DFT results

According to PBEsol, Ba3CaRu2O8Cl [#12] (close pair) has a mean density of states in a window of roughly ±0.4 eV centred on E_F of 0.535 states/eV per atom and a pair association energy (negative favors association) of -0.696 eV. According to HSE06, a neutral Ag-on-Y antisite (next to 5 Ag and 3 Ga) in Y4Ag3Ga [R-3m] (32-atom cell) has a mean density of states in a window of roughly ±0.4 eV centred on E_F of 0.567 states/eV per atom. At the PBEsol level, CaCu2O3 [#59] (remark: doubtful: the average over energy may be far from the value at the Fermi level itself, and can even change the other way) shows a mean density of states in a window of roughly ±0.4 eV centred on E_F of 0.279 states/eV per atom. At the r²SCAN+D3(BJ)-ATM+SOC level, ZrTa2Pt2Se10 [P3m1] shows a mean density of states in a window of roughly ±0.4 eV centred on E_F of 0.295 states/eV per atom. At the LDA level, lanthanum polonide [#225] shows a mean density of states in a window of roughly ±0.4 eV centred on E_F of 0.848 states/eV per atom. According to r²SCAN+SOC, a neutral Sr vacancy in SrTiPd6 [P4/mmm] (32-atom cell) has a mean density of states in a window of roughly ±0.4 eV centred on E_F of 0.668 states/eV per atom. According to OFR2, the point defect Ag_Mn in L10 PtMn (1 in 16) has a mean density of states in a window of roughly ±0.4 eV centred on E_F of 0.441 states/eV per atom, a spin polarization ratio near the Fermi energy of 2.49 %, a M_tot per cell of 4.195 μB and a maximum atom-resolved spin moment of 3.892 μB. According to optB88-vdW, the neutral point defect V_Al (site 4 of 5) in Pt3NiCuAl7 [#38] (24-atom cell) has a mean density of states in a window of roughly ±0.4 eV centred on E_F of 0.427 states/eV per atom. According to MGGAC, Sc2HfN2 [#166] has a mean density of states in a window of roughly ±0.4 eV centred on E_F of 0.502 states/eV per atom. At the r2SCAN level, the point defect Ga_Ir (site 1 of 2) in NbIr [#51] (1 in 12) (remark: doubtful: the average over energy may be far from the value at the Fermi level itself, and can even change the other way) shows a mean density of states in a window of roughly ±0.4 eV centred on E_F of 0.766 states/eV per atom. At the r²SCAN+SOC level, titanium trialuminide [#139] shows a mean density of states in a window of roughly ±0.4 eV centred on E_F of 0.356 states/eV per atom. At the r2SCAN level, the point defect Zr_Ti (site 5 of 5) in ordered Hf0.5Ti2.5CN2 [#25] (1 in 20) shows a mean density of states in a window of roughly ±0.4 eV centred on E_F of 0.339 states/eV per atom. According to HSE06, a neutral Cu-on-Al antisite (next to 8 Al and 4 W) in W2RuCuAl4 [Pmm2] (32-atom cell) has a mean density of states in a window of roughly ±0.4 eV centred on E_F of 0.431 states/eV per atom. According to HSE06, NbRhNi2 [Pmmn] has a mean density of states in a window of roughly ±0.4 eV centred on E_F of 0.360 states/eV per atom. According to HSE06, the point defect As_Se (4-fold site) in CuBSe2 [#12] (1 in 16) has a mean density of states in a window of roughly ±0.4 eV centred on E_F of 0.155 states/eV per atom. According to HSE06, a neutral N vacancy (site 2 of 6) in HfZrTi4N6 [P3m1] (48-atom cell) has a mean density of states in a window of roughly ±0.4 eV centred on E_F of 0.327 states/eV per atom.